Computed values

transition-state theory on rev-vdW-DF2//r2SCAN+rVV10 gives tetrakis(dimethylamido)hafnium adsorbed on a full inhibitor layer of trimethoxy(propyl)silane (bound by Si(nPr)(OMe)3 → SiC5H13O2* + CH2O* + ½ H2; 2.0 per nm²) on W(110) (clean surface) (1.48 nm² slab cell, gas phase at 10 Pa) (remark: not checked against measurements; the inhibitors move aside, over an unknown barrier; with estimated vibrations) a log10 of the equilibrium fractional coverage by the intact molecule, ignoring reactions (250 °C) of -9.0. r2SCAN+rVV10 predicts that a surface O atom (bonded to Si, and to Al of the adsorbate; 1.0 Å below the adsorbate-free surface's top heavy atom) beside reacted AlMe3 (split into C2H6Al (on O) and CH3 (on Si)) on dried a-SiO₂ with strained, exposed Si atoms and 1.4 free OH groups per nm² (θ = 0.69 nm⁻²) (remark: one small patch, and a learned potential made the glass; the surface is metastable, as it has a lower form; other products may be lower) has a bond length O-Si of 1.58 Å and a bond length O-Al (to the adsorbate) of 1.73 Å. PBE0-D3(BJ)//ωB97X-D3(BJ) predicts that the gas-phase dissociative electron attachment e⁻ + HNEtMe → NEtMe⁻ + H (parent molecule: ethylmethylamine) (remark: not checked against measurements) has a thermochemical threshold energy at 0 K of 3.28 eV. r2SCAN+rVV10 gives HF-covered InP(110) (8.2 HF/nm², initially bare) (cell area 1.47 nm²) (remark: a rebuilt layer, which a real surface needn't reach) a mean Bader charge (added F bonded to 2 In, with at least one of those over 0.6 Å above it) of -0.80 e and a mean F-In bond length (added F bonded to 2 In, with at least one of those over 0.6 Å above it) of 2.168 Å. DFT-r2SCAN gives an O atom (bonded to 1 In, 1 Ga and 1 Zn; 3.04 Å from the defect) at an O vacancy holding one H (charge +1; as H on metal; the missing O was bonded to 1 In, 1 Ga and 2 Zn; nearest metals Ga at 1.9 Å, Zn at 2.1 Å, Zn at 2.5 Å, In at 2.6 Å and Ga at 3.5 Å) in a-InGaZnO₄ model prepared by cooling at 3 K/ps (remark: not checked against measurements; a learned potential made the glass; without the cell's charged background, about 0.2 eV higher per unit of positive charge; with the core hole its sign may differ) an initial-state O 1s binding-energy shift (relative to its element's mean in the defect-free film) of 0.47 eV and an initial-state O 1s binding-energy shift (relative to the same atom without the defect) of 0.16 eV. rev-vdW-DF2 predicts that [Ru(cyclo-CCHCHCHCH)(C₂H₅)(CO)₂] adsorbed on the (10-15) surface of ruthenium has a shortest bond from adsorbate Ru to surface Ru of 2.62 Å, a shortest bond from adsorbate C to surface Ru of 2.02 Å, a shortest bond from adsorbate O to surface Ru of 2.21 Å, a longest Ru-C bond length within the adsorbate of 2.52 Å, a C-H bond length within the adsorbate of 1.15 Å and a longest C-C bond length within the adsorbate of 1.53 Å. B2GP-PLYP-D3(BJ)//ωB97X-D3(BJ) predicts that the gas-phase dissociative electron attachment e⁻ + GeMe2(OMe)2 → GeMe2(OMe) + OCH3⁻ (remark: not checked against measurements) has a thermochemical threshold energy at 0 K of 2.59 eV. r2SCAN+rVV10 gives AlN (wurtzite), Gd content 33.3% of cation sites ((0001) layer, +3% biaxial strain, one quasi-random Al₃₂Gd₁₆N₄₈ structure, lowest polarization-inversion path found with no constraint on the path, 48 formula units) (remark: not checked against measurements) a switching barrier of 32.4 meV per formula unit. r2SCAN+rVV10//rev-vdW-DF2 gives atomic N adlayer on Cu(111) (A = 0.9 nm²) (remark: the surface itself rearranges; at best metastable in rev-vdW-DF2; may be far too high, as forms that rebuild the surface were set aside) a mean formation energy per adsorbate (8.9 per nm², against N2(g)) of 1.03 eV and a mean formation energy per adsorbate (11.1 per nm², against N2(g)) of 1.32 eV. DFT-PBEsol predicts that AlN (wurtzite), Lu content 8.33% of cation sites (σ = 0, single SQS configuration, Al₄₄Lu₄N₄₈) (remark: not checked against measurements) has a lattice constant a of 3.165 Å and a lattice constant c of 5.016 Å. DFT-PBEsol gives the band of the Ge-Cl stretch of Cl bonded to Ge (one mode per cell) at the reacting site before the step GeH4(g) + Cl* → GeH3* + HCl(g) (at a surface Ge atom next to Si) on Si(001)(2×1)-Cl (simulation cell of 2.4 nm²) (remark: not checked against measurements; rough, from few k-points) an infrared intensity (per cell, summed over both in-plane directions) of 16 km/mol. rev-vdW-DF2 predicts that TaNBr₄* dissociation to TaNBr₃* + Br* over ε-TaN(10-11) with N termination (remark: this method missed its lab check) has an activation barrier from the adsorbed reactant of 0.18 eV. transition-state theory on rev-vdW-DF2//r2SCAN+rVV10 gives the reaction O-H* + Ru(chd)(CO)3 → O-Ru(CO)3(chd·H)* (Ru(chd)(CO)3 = tricarbonyl(1,3-cyclohexadiene)ruthenium) on amorphous Ta₂O₅ surface with an OH density of 4.7 nm⁻² (1.27 nm² slab cell, gas phase at 10 Pa) (remark: this method missed its lab check on sticking probabilities; one patch of a glass that a learned potential made; the slab has a lower form; with estimated vibrations) a Arrhenius activation energy of the reaction from the adsorbed state (250 °C) of 1.38 eV, a log10 of the rate constant of the reaction from the adsorbed state in s⁻¹ (250 °C) of -1.8 and a log10 of the forward rate per site in s⁻¹, ignoring the reverse reaction (250 °C) of -7.9. LDA on r2SCAN+rVV10 geometries predicts that a free-standing (111) slab of nonpolar orthorhombic (Pbcn) HfO₂ with 5 cation layers (indices referred to a 4.9 × 5.7 × 5.2 Å cell, in-plane lattice parameters optimized, as-cut areas used, clean surfaces) (remark: not checked against measurements) has an energy of the crystal that it was cut from relative to the bulk monoclinic (P21/c) phase of 184.9 meV per cation. LAK on r2SCAN geometries gives an O atom (neighbours Ga at 1.84 Å (which has 4 O), Ga at 1.85 Å (4 O), Ga at 2.09 Å (4 O); 2.84 Å from the defect) at an O vacancy holding one H (charge 0; as H on metal; the missing O was bonded to 3 Ga; nearest metals Ga at 1.8 Å, Ga at 1.8 Å, Ga at 2.5 Å, Ga at 3.1 Å and Ga at 3.4 Å) in amorphous Ga2O3 (remark: not checked against measurements; a learned potential made the glass; this form is never the stable one in HSE06) an isotropic ¹⁷O hyperfine coupling of -94.0 MHz, a principal ¹⁷O hyperfine value (smallest in size) of -84.0 MHz, a principal ¹⁷O hyperfine value (middle in size) of -84.0 MHz and a principal ¹⁷O hyperfine value (largest in size) of -115 MHz. optB86b-vdW predicts that a parallel bilayer of boron phosphide on MoS2 in AbA Bc stacking (stacking sequence read from the bottom up, capital letters denote anions, lattice-matched by strain) (remark: not checked against measurements) has an electrostatic potential step (vacuum above minus below) of 239.7 mV, an interlayer shear mode of rigid layers of 29.9 cm-1 and an interlayer breathing mode of rigid layers of 60.1 cm-1. DFT-r2SCAN predicts that CoSi₂ (Fm-3m) (remark: not checked against measurements) has a bulk ballistic conductance per area at 300 K (along [10-1]) of 0.799 ×10¹⁵ S/m². r2SCAN-D4//ωB97X-D3(BJ) gives the gas-phase oxidative addition Ru(CO)4 + SiH2Cl2 → Ru(SiH2Cl)Cl(CO)4 (remark: the same calculation in ωB97M-V missed its lab check on transition metals' reaction enthalpies) a reaction enthalpy at 298 K of -81.7 kJ/mol. rev-vdW-DF2 gives SiIOC(CH3)(CHC(CH3)(O)) adsorbed on Si-terminated PtSi(011) (axes b < a < c) a O-Si bond length within the adsorbate of 1.67 Å and a Si-I bond length within the adsorbate of 2.47 Å. DFT-r2SCAN predicts that substitutional zinc in Ag (Fm-3m) has a relaxation volume (216-site supercell) of -3.3 Å³, a distance from the defect atom to the nearest Ag atom of 2.87 Å and a Bader charge of the Zn defect atom of 0.32 e. DD-RSH-CAM gives As on O's site in MgAl2O4 spinel (Fd-3m) (remark: a further charge may be stable; this method missed its lab check) a highest stable charge of 3 e and a lowest stable charge of -1 e. PBEsol with a finer k-mesh on r2SCAN+rVV10 geometries predicts that t-BaTiO₃(001) (space group P4mm) between TiN(001) electrodes in short circuit (16 cation planes thick, ending in TiO2 below and BaO above, rock-salt TiN strained to fit the film, abrupt single-domain model) (remark: not checked against measurements; the electrode is strained by up to 6.1%) has an energy difference between the polarities (polarized up minus down) of 0.84 J/m². harmonic transition-state theory on RPBE//rev-vdW-DF2 gives cleavage of a bond to H in SiH₃N(C(CH₃)(NCH₃))(CH₃)* forming SiH₂N(C(CH₃)(NCH₃))(CH₃)* and H* on cobalt (0001) (remark: it probably has a faster way to split; only an estimate, as no saddle converged; a reactant or product has no intact minimum) a log10 of the backward rate constant in s⁻¹ (300 °C, per site at unit coverages) of 3.9. BEEF-vdW on rev-vdW-DF2 geometries gives an ordered monolayer of the carboxylic acid C12H22O2 (R-COOH → RCOO* + H*, R = undec-10-enyl, H* on a surface anion) on clean alpha-Al₂O₃ (0001) (remark: this kind of calculation missed its lab check) a packing density with the lowest energy per molecule (out of 2.56, 3.41 and 5.11) of 3.41 molecules/nm². LDA on r2SCAN+rVV10 geometries gives a free-standing (100) film of 6 cation layers cut from non-polar orthorhombic (Pbcn) ZrO2 (indexed on a 5.0 × 5.6 × 5.2 Å cell, with 1 H2O taken up on each face per 29 Å² cell) (remark: not checked against measurements) an energy of the crystal that it was cut from relative to the bulk monoclinic (P21/c) phase of 198.1 meV per cation. r2SCAN+rVV10 on rescaled PBEsol geometries predicts that a surface step running in the [011] direction on the (100) facet with aluminum termination of AlRu (Pm-3m) (unreconstructed, stoichiometric single-layer step, from vicinal (5 -1 1) with terrace width 10.5 Å, most stable edge termination in PBEsol at midpoint chemical potentials, its lowest-coordinated atom being 6-fold coordinated Al) (remark: such dipoles came out smaller than the few measured ones) has a step dipole moment per period (positive if it lowers the work function) of -0.783 D. ωB97X-D3(BJ) gives the gas-phase oxidative addition Ir(MeCp) + CH3OH → IrH(CH3O)(MeCp) an activation entropy at 298 K and 1 bar (from separated reactants, triplet path) of -168.6 J/(mol K) and a zero-point contribution to the activation enthalpy (from separated reactants, triplet path) of -6.9 kJ/mol. PBE0-D3(BJ) predicts that the gas-phase reaction Ta(NtBu)(NEt2)3 + H2O → Ta(NtBu)(NEt2)2(OH) + HNEt2 (remark: not checked against measurements; the reactants first form a complex; the barrier from the reactants' complex may be much higher) has an activation enthalpy at 298 K (one step, from separated reactants) of -10.4 kJ/mol and an activation entropy at 298 K and 1 bar (one step, from separated reactants) of -175 J/(mol K). DFT-HSE06 gives interstitial H in 2H-WSe2 (P63/mmc) (2H polytype, at the measured lattice, charge +1, D3h symmetry, local vibrational mode: the 2nd highest of 2) a harmonic wavenumber of 774 cm-1. DFT-r2SCAN predicts that Ti on Si's site next to a vacancy of C in 4H-SiC (P63mc) (on the hexagonal site of C and the quasi-cubic site of Si, net spin 0 μB at charge +2 and 1 μB at charge +1) (remark: from an extrapolated curve; such barriers missed their lab check, and real ones can be far lower) has a classical capture barrier from the configuration-coordinate curves (electron capture at charge +2) of 1.91 eV. rev-vdW-DF2 gives a 5-layer stack of WS2 in AbA BaB AcA CaC AcA stacking (stacking listed bottom to top, anions in uppercase) (remark: not checked against measurements) a valence band maximum relative to the vacuum above of -5.383 eV and a conduction band minimum relative to the vacuum above of -4.325 eV. ωB97M-V//ωB97X-D3(BJ) predicts that the Br⁻ + SiFCl₂ dissociation channel of isolated SiFCl₂Br⁻ (remark: not checked against measurements) has a dissociation energy at 0 K of 1.59 eV.